At the RPBE//rev-vdW-DF2 level, Ru(CO)2(ads) → Ru(CO)(ads) + CO(ads) on RuAl(100) with Al termination (remark: this method puts whole depositions too far uphill) shows an energy change of the surface reaction, each species adsorbed on its own of 1.35 eV.
According to r²SCAN+rVV10, (La_Hf, V_O) defect pair at the 180° domain wall parallel to (100) in the polar orthorhombic Pca2₁ phase of Hf0.5Zr0.5O2 (tetragonal pattern preserved, polar layers aligned, layered cation ordering along c, charge state +1, defect at (0, 0, 0) and (0.25, -0.25, 0.25) in the nonpolar parent cell, 3-fold coordinated O site, one defect per 51 Å² of wall area) (remark: the defect changes its form as the wall passes) has a shortest lanthanum bond in the energetically preferred domain of 2.18 Å and a q_Bader(La) in the preferred domain of 2.11 e.
At the r²SCAN+rVV10//rev-vdW-DF2 level, solid In(iPr-guan)3 (molecular crystal, space group P-1, 2 formula units per primitive cell) (remark: the same calculation in rev-vdW-DF2 missed its lab check on differences between like compounds; melting and decomposition are ignored) shows a log10(p_vap/Pa) at 25 °C of -9.2, a log10(p_vap/Pa) at 150 °C of -1.1, a log10(p_vap/Pa) at 200 °C of 0.9, a log10(p_vap/Pa) at 250 °C of 2.5 and an equilibrium sublimation temperature at p = 1 Torr of 509 K.
According to ωB97M-V//ωB97X-D3(BJ), the gas-phase dissociation ZnMe(OSiH3)⁺ → ZnMe + SiH3O⁺ (rearranged) (remark: not checked against measurements) has a 0 K dissociation energy of 0.95 eV.
According to scalar-relativistic r²SCAN, a two-atom system of uncharged Br and Pt in free space (spin treatment: unrestricted, state: lowest found) has a ⟨S²⟩ at 1.4 Å of 0.76, a ⟨S²⟩ at 1.5 Å of 0.76, a ⟨S²⟩ at 1.6 Å of 0.76, a ⟨S²⟩ at 1.8 Å of 0.76, a ⟨S²⟩ at 2 Å of 0.76 and a ⟨S²⟩ at 2.2 Å of 0.78.
At the r²SCAN+rVV10 level, the band of the rock of CH3 bonded to C (the 2nd highest in wavenumber of 4 such; 4 modes per cell) at the reacting site after the step O-H* + Mo(NtBu)2(NMe2)2 → O-Mo(NtBu)2(NMe2)* + HNMe2 on Q³ α-cristobalite SiO2(101) surface (4.9 SiOH nm⁻²) (lateral cell size 1.6 nm²) (remark: such values missed their lab check in r2SCAN+rVV10; the product may have lower forms) shows an intensity-weighted average harmonic wavenumber of 1040 cm-1 and a harmonic frequency of the deuterated isotopologue (D replacing H) of 828 cm-1.
At the scalar-relativistic r²SCAN level, a two-atom system of uncharged Ne and Tc in free space (head-on approach along the lowest potential curve found, at the stated c.m. energy) (remark: not checked against measurements) shows a distance of closest approach r0 at E = 300 eV of 0.680 Å, a distance of closest approach r0 at E = 1000 eV of 0.4763 Å and a distance of closest approach r0 at E = 3000 eV of 0.3113 Å.
According to HSE06 on r²SCAN geometries, an In atom (bonded to 5 O; 3.59 Å from the defect) at an O vacancy holding two H (charge 0; as two H on metals; the missing O was bonded to 3 In and 1 Zn; nearest metals In at 2.0 Å, In at 2.5 Å, Zn at 2.5 Å, In at 2.7 Å and In at 2.8 Å) in amorphous oxide with a metal composition of In:Ga:Zn = 5:1:3 (remark: such values missed their lab check, which had only other elements; a learned potential made the glass; includes a lasting rearrangement of the glass) has a QCC C_Q for In-115 of -77 MHz.
At the harmonic transition-state theory on optB88-vdW//rev-vdW-DF2 level, loss of one H atom from adsorbed SiHF to the surface, forming SiF* and H*, on Si-terminated NbSi2(10-12) (remark: the same calculation in rev-vdW-DF2 missed its lab check on barriers; the surface itself rearranges) shows a log10 of the forward rate constant in s⁻¹ at 200 °C of 11.3, a log10 of the forward rate constant in s⁻¹ at 300 °C of 11.6 and a log10 of the forward rate constant in s⁻¹ at 400 °C of 11.9.
At the DFT-r2SCAN level, an O atom (bonded to 3 In and 1 Zn; 3.59 Å from the defect) at an O vacancy (charge 0; the missing O was bonded to 1 In and 2 Zn; nearest metals In at 1.7 Å, Zn at 1.7 Å, Zn at 2.6 Å, In at 3.5 Å and In at 3.6 Å) in a-InZnO (In:Zn = 5:1) (remark: not checked against measurements; a learned potential made the glass; with the core hole its sign may differ) shows an initial-state contribution to the O 1s binding energy shift from the average over O atoms in the defect-free film of 0.06 eV and a defect-induced initial-state shift in the O 1s binding energy of the same atom of -0.11 eV.
According to DFT-HSE06, a Zr-on-Zn substitution in ZnO (most favourable atomic arrangement for each defect charge) (remark: not checked against measurements) has a relaxation volume in charge state +2 with the Fermi level at the valence band maximum of 12.5 Å³, a V_rel (q = +2, EF = CBM) of 17.7 Å³, a change in formation energy per unit tensile biaxial strain in the (001) plane for charge state +2 with the Fermi level at the valence band maximum of -190 meV/% and a formation energy change per unit tensile strain under [100] uniaxial stress, q = +2, EF at the valence band maximum of -54 meV/%.
At the scalar-relativistic CCSD(T) level, a two-atom system of uncharged N and Y in free space (head-on approach along the lowest potential curve found, at the stated c.m. energy) (remark: not checked against measurements) shows a distance of closest approach r0 at E = 1 eV of 1.382 Å, a distance of closest approach r0 at E = 3 eV of 1.327 Å, a distance of closest approach r0 at E = 10 eV of 1.206 Å, a distance of closest approach r0 at E = 30 eV of 1.041 Å, a distance of closest approach r0 at E = 100 eV of 0.832 Å and a distance of closest approach r0 at E = 300 eV of 0.626 Å.
According to scalar-relativistic Hartree-Fock, a two-atom system of uncharged Mo and Sb in free space (lowest-energy state found, with respect to the isolated atoms) (remark: not checked against measurements) has an interaction potential at an internuclear distance of 1.4 Å of 55.87 eV, an interaction potential at an internuclear distance of 1.5 Å of 38.02 eV, an interaction potential at an internuclear distance of 1.6 Å of 26.06 eV, an interaction potential at an internuclear distance of 1.8 Å of 12.34 eV, an interaction potential at an internuclear distance of 2 Å of 5.407 eV and an interaction potential at an internuclear distance of 2.2 Å of 2.112 eV.
At the HSE06 on r²SCAN+rVV10 geometries level, 5-layer WS2 with AbA BaB AcA CbC BcB stacking (sites labeled bottom to top, uppercase for anions and lowercase for cations) (remark: not checked against measurements) shows a mean electrostatic potential at the atomic positions in layer 2 referenced to that in layer 1 (bottom layer counted first) of 6.4 mV, a mean electrostatic potential at the atomic positions in layer 3 referenced to that in layer 2 (bottom layer counted first) of -49.0 mV, a mean electrostatic potential at the atomic positions in layer 4 referenced to that in layer 3 (bottom layer counted first) of -50.2 mV and a mean electrostatic potential at the atomic positions in layer 5 referenced to that in layer 4 (bottom layer counted first) of -6.8 mV.
According to r²SCAN+SOC + Boltzmann transport with a constant mean free path, CrB-type SrSi in Cmcm (r2SCAN structure, axes c < a < b) (remark: not checked against measurements) has a three-axis average of the transverse orbital MR at a field-mean free path product of 100 T nm of 1.3 %, a three-axis average of the transverse orbital MR at a field-mean free path product of 1000 T nm of 57 %, a longitudinal orbital MR (three-axis average, field × mean free path = 100 T nm) of 0.31 % and a longitudinal orbital MR (three-axis average, field × mean free path = 1000 T nm) of 7.8 %.
At the DFT-r2SCAN level, an O atom (bonded to 2 Ga and 1 Zn; 2.56 Å from the defect) at an O vacancy holding two H (charge 0; as two H on metals; the missing O was bonded to 1 In and 2 Ga; nearest metals Ga at 2.1 Å, Ga at 2.4 Å, In at 2.5 Å, Ga at 2.9 Å and Ga at 3.3 Å) in amorphous In-Ga-Zn oxide (In:Ga:Zn = 1:4:1) (remark: such values missed their lab check; a learned potential made the glass) shows a nuclear quadrupole coupling constant C_Q of ¹⁷O of 4.55 MHz and an electric field gradient asymmetry parameter of 0.04.
According to rev-vdW-DF2, the surface reaction Si2H6_ad → SiH3SiH2_ad + H_ad on Si-terminated MoSi2(112) (tetragonal phase) in the presence of 12.1 coadsorbed O per nm² (simulation cell of 1.24 nm² in the surface plane) (remark: the layer has a lower arrangement that the search missed; the surface itself rearranges; may include a further rebuilding of the surface) has a stretched Si-H bond length in the TS geometry (bond breaking) of 2.06 Å, a TS imaginary mode frequency with a frozen slab (absolute value) of 1013 cm-1, a transition-state net Bader charge of the adsorbate of -0.29 e and a ZPE correction to the forward barrier of -0.06 eV.
According to ωB97M-V/C-PCM//B3LYP-D4, the reaction of Ge(OH)F2–OGe(OH)3 (model compound for GeO2) with HF and the H3O⁺ ion that cleaves the Ge–O linkage in water (associative route in 1 M pre-associated etchant with 3 extra explicit solvent waters) (remark: this method missed its lab check; in ωB97M-V/SMD it lies below a neighboring minimum, so is no barrier from that side) has a free energy of TS1 (Ge–F formation with H transfer) relative to the isolated reactants at 25 °C of 37.5 kJ/mol and a G(TS3, H transfer) − G(isolated reactants) at 25 °C of -12.0 kJ/mol.
At the DFT-r2SCAN level, polar o-HfO2 with 12.5% of the cations replaced by Sm and 3.12% of the O sites left vacant as compensation (zero external stress, one Hf28Sm4O62 SQS supercell, one domain, index 1 for the long axis and 3 for the polar axis, pointing along P relative to fluorite) (remark: not checked against measurements) shows a stiffness tensor element c44 of 79 GPa, a stiffness tensor element c55 of 59 GPa and a stiffness tensor element c66 of 101 GPa.
According to harmonic transition-state theory on r²SCAN+rVV10//rev-vdW-DF2, the reaction Ti(cyclo[CCHCHCHCH])* → Ti* + cyclo[CCHCHCHCH]* on Si-terminated C54-TiSi2(111) precovered with 8.8 Si per nm² (simulation cell of 1.36 nm² in the surface plane) (remark: the same calculation in rev-vdW-DF2 missed its lab check on clean surfaces' barriers; the surface itself rearranges; the saddle is mainly another motion than the bond's breaking) has a log10 of the forward rate constant in s⁻¹ at 200 °C of -18.9, a log10 of the forward rate constant in s⁻¹ at 300 °C of -13.2, a log10 of the forward rate constant in s⁻¹ at 400 °C of -9.2 and a log10 of the site-normalized backward rate constant in s⁻¹ at unit coverages, 300 °C of 3.4.
According to r²SCAN+SOC, PtHg4 in Im-3m (r2SCAN structure) has an average Fermi velocity of 6.48 ×10⁵ m/s.
At the PBE0-D3(BJ)/SMD//B3LYP-D4 level, the aqueous oxidation of the Si-Si bond of SiH3-SiH3 (a cluster model of silicon) by H2O2 with F⁻ (3 further explicit waters, etchant at 1 mol/L, its parts already together, an alternative to the lowest path found, multistep oxidation) (remark: this method missed its lab check) shows a Gibbs free energy of activation ΔG‡ at 25 °C for the greatest climb from the reactants or any previously reached minimum of 90.6 kJ/mol.
At the DFT-HSE06 level, AlN (wurtzite), Li content 16.7% and P content 16.7% of cation sites (no applied stress, one SQS realization with cell contents Al32Li8P8N48, uniformly poled (one domain)) (remark: not checked against measurements) shows a piezoelectric modulus e33 of 1.63 C/m2, a piezoelectric modulus e31 of -0.24 C/m2, a piezoelectric modulus e15 of -0.19 C/m2 and an effective thin-film piezoelectric coefficient e31,f of -0.81 C/m2.
According to ωB97M-V//ωB97X-D3(BJ), the gas-phase dissociation MoOCl(OtBu) → MoO(OtBu) + Cl (remark: not checked against measurements) has a bond dissociation energy (BDE) at 0 K of 4.37 eV.
According to optB86b-vdW on r²SCAN geometries, In diffusing by the vacancy mechanism in WSi2 in I4/mmm, #139 (Si sublattice, paired with V_Si, rich limits at the elemental references or the onset of spontaneous vacancy formation, other compounds not considered) (remark: the same calculation in r2SCAN missed its lab check; may not be converged with the cell's size; diffusion in real samples may be far faster) has a Q with thermal equilibrium vacancies (W-rich limit) of 2.09 eV and a Q with thermal equilibrium vacancies (Si-rich limit) of 2.55 eV.
According to CCSD(T)//ωB97X-D3(BJ), Cl atom elimination from SiCl2(CO) upon gas-phase electron capture to leave the SiCl(CO)⁻ anion (remark: not checked against measurements) has a thermodynamic energy threshold E_thr at 0 K of 2.13 eV.
According to CCSD(T)//ωB97X-D3(BJ), the gas-phase dissociative electron attachment e⁻ + CrOBr3 → CrOBr2 + Br⁻ (remark: not checked against measurements; some of this molecule's thresholds have a large triples correction; spin-contaminated) has a thermodynamic energy threshold E_thr at 0 K of -1.44 eV.
At the ωB97M(2)//PBE0-D3(BJ) level, the gas-phase reaction CH2CCHCCH → CH2CCCCH + H shows a reaction enthalpy at 298 K of 350.8 kJ/mol.
At the r²SCAN-D4/SMD//B3LYP-D4 level, Ge(SiH3)F2–SiH3 + H2O (aqueous Ge–Si cleavage, SiGe cluster model) (pure water, 3 explicit water molecules added, direct reaction, no adduct formed) (remark: this method missed its lab check; the change with temperature is unreliable; ωB97M-V's barriers for Ge and SiGe are far above those from measured etch rates) shows a log10 of the pseudo-first-order Eyring rate constant per bond in s⁻¹ at 80 °C in pure water of -10.6 and a log10 of the pseudo-first-order Eyring rate constant per bond in s⁻¹ at 160 °C in pure water of -7.7.
At the rev-vdW-DF2 with HSE06 band edges level, a Zr-on-Ga substitution in GaSb (μi = μi(pure element) for every species) (remark: an unsure finite-size correction; not checked against measurements) shows a formation energy for EF in the middle of the band gap of 1.05 eV and a stable charge state q at midgap EF of 1 e.
At the transition-state theory on PBEsol with r²SCAN+rVV10's prefactor level, an isolated Cu adatom on Cu(111) with 0.25 ML O (remark: not checked against measurements; the added element's arrangement is assumed) shows a k_hop per path along the easiest direction (T = 25 °C) of 0.0011 s⁻¹, a k_hop per path along the easiest direction (T = 100 °C) of 1.7 s⁻¹, a k_hop per path along the easiest direction (T = 250 °C) of 7400 s⁻¹ and a k_hop per path along the easiest direction (T = 400 °C) of 770000 s⁻¹.
According to r²SCAN ΔSCF, an O atom (neighbours Ga at 1.81 Å (which has 4 O), In at 2.10 Å (5 O), In at 2.19 Å (6 O); 2.87 Å from the defect) at an O vacancy (charge +2; the missing O was bonded to 1 In, 1 Ga and 1 Zn; nearest metals Zn at 2.1 Å, Ga at 2.7 Å, In at 2.9 Å, Zn at 3.4 Å and Ga at 3.5 Å) in amorphous In-Ga-Zn oxide (In:Ga:Zn = 1:2:1) (remark: not checked against measurements; a learned potential made the glass; includes a lasting rearrangement of the glass; without the cell's charged background, about 0.2 eV higher per unit of positive charge) has an O 1s binding energy relative to the average for oxygen in the defect-free film of 0.08 eV.